Calculated properties

amorphous Si3N4 functionalized with NH2 (4.3/nm²) and NH (4.3/nm²), etch step (*N)SiF3 + HF(g) + H2O(g) → *NH + H2O(g) + SiF4(g) (HF breaking the last Si-N back bond, with H2O as the proton's relay; once the site has reacted with 2 HF; the site also has a dative bond to *NH2), reactant geometry at Si: r(Si–F) = 1.61, 1.61, 1.63 Å and r(Si–N) = 1.72, 2.15 Å, scissile bond 1.72 Å, A_cell = 1.16 nm² by RPBE//r2SCAN+rVV10 (remark: not checked against measurements; its edge-sharing tetrahedra may be unusually reactive; one patch of a glass that a learned potential made; one site of one small amorphous model; the surface is metastable, as it has a lower form) -> ΔE_rxn with reactants and products at infinite separation -1.09 eV, E(adsorbed products) − E(separated reactants) -1.11 eV, energy change on desorption of both gaseous product molecules 0.01 eV
cleavage of the Si–O bond of Si(CH3)3–OSiH3, a molecular model of a low-κ organosilicate dielectric, by HF together with H3PO4 in water, adduct-free direct pathway, 1 M etchant as a preformed complex, 3 added explicit waters by ωB97M-V/SMD//B3LYP-D4 (remark: this method missed its lab check; the change with temperature is unreliable) -> free energy of activation ΔG_act (80 °C, max. rise from reactants or any prior minimum) 111.0 kJ mol⁻¹, decadic logarithm of the Eyring–Polanyi rate per bond in s⁻¹ at 80 °C with the pre-formed etchant complex at 1 mol dm⁻³ -3.5, free energy of activation ΔG_act (160 °C, max. rise from reactants or any prior minimum) 127.6 kJ mol⁻¹, decadic logarithm of the Eyring–Polanyi rate per bond in s⁻¹ at 160 °C with the pre-formed etchant complex at 1 mol dm⁻³ -2.4
GaAs (F-43m), extrinsic stacking fault on (111), repeated every 52 Å by HSE06 on r2SCAN geometries -> computed reference band gap, defect-free bulk 1.354 eV
Hf(OH)⁺ + OH + 2e⁻ channel in electron ionization of gas-phase Hf(OH)2 by r2SCAN-D4//ωB97X-D3(BJ) (remark: not checked against measurements) -> thermodynamic threshold (T = 0 K) 11.74 eV
a-InGaZnO4 at a low density of 5.24 g/cm³, O atom (neighbours Ga at 1.89 Å (which has 4 O), Ga at 2.00 Å (3 O), In at 2.16 Å (5 O); 2.86 Å from the defect) at an O vacancy (charge 0; the missing O was bonded to 1 Ga and 2 Zn; nearest metals Ga at 1.4 Å, Zn at 1.6 Å, Zn at 2.4 Å, Zn at 3.2 Å and In at 3.5 Å) by HSE06 on r2SCAN geometries (remark: such values missed their lab check; a learned potential made the glass; the sign means little, as η is near 1) -> ¹⁷O quadrupole coupling constant (C_Q) 6.33 MHz, EFG tensor asymmetry 0.89
polar Pca2₁ ZrO2 with cation-site Y and anion-site F fractions of 3.12% and 1.56% respectively, 0 GPa, Zr31YO63F quasirandom supercell, single configuration by r2SCAN+rVV10 -> volume/cation 34.09 Å^3, average polar anion displacement relative to the fluorite structure 0.287 Å
α-quartz SiO2 (P3221), C on O's site next to Sn on Si's site, charge -1, spin 1/2, about C1 symmetry, nucleus: Si with 3 O at 1.62 to 1.65 Å and 1 C at 1.78 Å, 1.78 Å from the atom with the most spin by DD-PBE0 on HSE06 geometries -> local spin population from Voronoi analysis 0.038 electrons
Ru thermal ALD process RuCp2/HCOOH on Ru(0001), doses: 10 Pa for 2 s then 100 Pa for 10 s, with 5 s purges by a mean-field microkinetic model on rev-vdW-DF2 (worse than guessing on published processes) (remark: this model missed its lab check; the model has no sink for the precursor's carbon, so any that stays limits growth; no sign that the precursor is stable; rests on which adsorbates are assumed to crowd each other; the precursor may go on decomposing, so the real window may end far lower; the film may be impure; near this end, the cycles swing, perhaps falsely, and their mean is taken) -> ALD window upper limit (scan range 50–400 °C) 400 °C
gas-phase DEA reaction GeF(OH)2 + e⁻ → Ge(OH)2 + F⁻ by B2GP-PLYP-D3(BJ)//ωB97X-D3(BJ) (remark: not checked against measurements) -> thermodynamic threshold (T = 0 K) -0.26 eV
cleavage of adsorbed SiHBr3 into adsorbed SiHBr2 and one Br adatom on the Si-terminated (021) face of TiSi2 in the C49 structure (lattice constants ordered a < c < b) by r2SCAN+rVV10//rev-vdW-DF2 (remark: the same calculation in rev-vdW-DF2 missed its lab check; the saddle is mainly another motion than the bond's breaking; further bonds break past the saddle) -> reaction barrier measured from the adsorbed reactant 0.20 eV, transition-state energy relative to the gas-phase reactant -0.23 eV
bare Mo(110) surface, Cl atom (bonded to 3 Mo of the surface) of the adsorbed product of the step TiCl4 → TiCl3* + Cl*, adsorption density 0.89 nm⁻² by r2SCAN on r2SCAN+rVV10 geometries (remark: the product may have lower forms) -> atoms-in-molecules (AIM) charge on Cl in the ground state -0.66 e, Bader charge on Cl in the core-hole state, including the charge of the hole -0.12 e, adsorbate Bader electron gain in the core-hole state (overstates charge transfer) 0.51
bare Rh(111), O atom (in C4O4W; bonded to C; one of 3 alike) of reacted W(CO)6 (split into C4O4W (on Rh) and 2 × CO (on Rh)), coverage 1.01 per nm² by r2SCAN+rVV10 (remark: other products may be lower) -> oxygen–carbon bond length 1.14 Å, height z (z = 0 at the top heavy atom of the adsorbate-free surface) 4.4 Å